compound & case & theory & remark & result \\
\hline
Si(100)-2×1 with the dangling bond of every dimer atom saturated by one F & etch step F2(g) → F (on a further Si and a further Si) + F (on the site's neighbour Si), with the surface's Si-Si parted (the first reaction of F2 near the C-Si back bond of (*Si)2(*SiF)CF; C in place of the reacting Si atom), computational cell spanning 1.18 nm² in the surface plane & transition-state theory on r²SCAN+rVV10 & this method missed its lab check on barriers; another bond may react more easily & log10 reaction rate (s⁻¹ per free site, from gas, 1 Torr, 25 °C) 4.5; log10 reaction rate (s⁻¹ per free site, from gas, 1 Torr, 250 °C) 4.0; log10 reaction rate (s⁻¹ per free site, from gas, 1 Torr, 600 °C) 3.8 \\
SiO2(0001) (α-quartz) with a surface hydroxyl density of 9.7 nm⁻² in the form of geminal silanols & etch step (*O)SiF3 + HCl(g) → *OH + SiClF3(g) (HCl breaking the last Si-O back bond; once the site has reacted with 1 HF), simulation cell with a 1.44 nm² cross-section parallel to the surface & transition-state theory on rev-vdW-DF2//r²SCAN+rVV10 & r2SCAN+rVV10 missed its lab check on barriers & log10 of the rate per empty site in s⁻¹ for gas-phase reactant at 1 Torr crossing the barrier at 25 °C -22.1; log10 of the rate per empty site in s⁻¹ for gas-phase reactant at 1 Torr crossing the barrier at 250 °C -11.7; log10 of the rate per empty site in s⁻¹ for gas-phase reactant at 1 Torr crossing the barrier at 600 °C -6.1; log10 of the first-order rate constant in s⁻¹ for reaction of the adsorbed reactant at 25 °C -15.8; log10 of the first-order rate constant in s⁻¹ for reaction of the adsorbed reactant at 250 °C -3.8 \\
clean Si(001)-2×1, with its top two layers of Ge & reaction AsH3(g) → AsH2* + H* (dissociative adsorption) at the two atoms of one dimer (bare Ge and bare Ge), 2.36 nm² cell & transition-state theory on HSE06-D3(BJ)//r²SCAN+rVV10 & r2SCAN+rVV10 missed its lab check on barriers & base-10 logarithm of the per-site rate (s⁻¹, per free site) of barrier crossing from the gas at 1 Torr and 400 °C 2.9; base-10 logarithm of the per-site rate (s⁻¹, per free site) of barrier crossing from the gas at 1 Torr and 600 °C 2.8; base-10 logarithm of the per-site rate (s⁻¹, per free site) of barrier crossing from the gas at 1 Torr and 800 °C 2.8; base-10 logarithm of the per-site rate (s⁻¹, per free site) of barrier crossing from the gas at 1 Torr and 1000 °C 2.9; log₁₀ of the first-order rate constant for reaction from the adsorbed state, in s⁻¹, at 400 °C 6.1; log₁₀ of the first-order rate constant for reaction from the adsorbed state, in s⁻¹, at 600 °C 7.6 \\